DFT results

At the PBEsol level, a slab cut parallel to the (101) plane of Sr₃Ca₄ (roughly 9 Å in thickness, a {710} face of the cubic parent, outermost calcium substituted with barium) shows a mean distance to the nearest neighbour of 3.859 Å, a height between the outermost atoms of 9.106 Å and a distance from a replaced site to the nearest atom of the rest of the film of 3.963 Å.
At the r2SCAN level, the (101) facet of tetragonal Ti₅In₄Al (space group P4/mmm) (5.8 Å thick film) shows a mean distance to the nearest neighbour of 2.746 Å, a distance between the film's outermost nuclei of 5.721 Å and a shortest distance between two atoms of 2.602 Å.
According to HSE06, the (112̄0) facet of rhombohedral Ba₂AuP (space group R3̄m) (13.9 Å thick film) has a mean distance to the nearest neighbour of 3.164 Å, a distance between the film's outermost nuclei of 11.54 Å and a shortest distance between two atoms of 3.029 Å.
According to r2SCAN, the (110) surface of La2IrPd (space group P4/mmm) (5.0 Å film) has a mean distance to the nearest neighbour of 2.815 Å, a distance between the film's outermost nuclei of 2.694 Å and a shortest distance between two atoms of 2.790 Å.